Computed values

When the reaction O-H* + Hf(MeCp)2Me(OMe) → O-Hf(MeCp)2Me* + MeOH (Hf(MeCp)2Me(OMe) = methoxo(methyl)bis(methylcyclopentadienyl)hafnium) at a full inhibitor layer of acetic acid (bound by AcOH + OH* → C2H3O2* + H2O; 3.4 per nm²), less one molecule per cell, on amorphous SiO₂ with 4.1 OH/nm² (surface cell area 1.45 nm², p = 10 Pa) is calculated with transition-state theory on ωB97M-V//r²SCAN+rVV10 (remark: not checked against measurements; one patch of a glass that a learned potential made; the slab has a lower form; with estimated vibrations), the log10 of the forward rate constant from the adsorbed state (s⁻¹) at 250 °C is 2.1.

We ran transition-state theory on optB88-vdW//r²SCAN+rVV10 on the reaction O-H* + Ru(tmm)(CO)3 → O-Ru(CO)3(tmm·H)* (Ru(tmm)(CO)3 = tricarbonyl(trimethylenemethane)ruthenium) at a full inhibitor layer of ethanol (bound by EtOH + OH* → C2H5O* + H2O; 5.9 per nm²), less one molecule per cell, on amorphous HfO₂ with 6.7 OH/nm² (surface cell area 1.19 nm², p = 10 Pa) (remark: not checked against measurements; from a constrained structure, not a true saddle; one patch of a glass that a learned potential made; with estimated vibrations) and found that its log10 of the forward rate constant from the adsorbed state (s⁻¹) at 250 °C is -10.3.

We ran transition-state theory on ωB97M-V//r²SCAN+rVV10 on the reaction aniline → NHPh* + H* (by N-H scission, opening one of the surface's Si-N bonds) on β-Si3N4(0001) with 6.0 Si-H and 6.0 NH per nm² (1.50 nm² cell, gas at 10 Pa) (remark: r2SCAN+rVV10 missed its lab check on sticking probabilities; with estimated vibrations) and found that its log10 of the forward rate constant from the adsorbed state (s⁻¹) at 250 °C is -8.1.